The etch step (*O)SiF3 + CH3F(g) → *OCH3 + SiF4(g) (CH3F breaking the last Si-O back bond; once the site has reacted with 2 HF) on a-SiO2 with 4.1 F atoms/nm² (reacting Si initially has nearest neighbors F at 1.56, 1.57 and 1.57 Å and O at 1.60 Å and loses its bond to the one at 1.60 Å, 1.45 nm² cell) was studied in r²SCAN+rVV10 (remark: one edge is a state of the slab's back; one patch of a glass that a learned potential made; one site of one small amorphous model; the surface is metastable, as it has a lower form), where its lowest unoccupied energy level of the slab relative to vacuum after the reaction step and removal of any gaseous product equals -2.07 eV.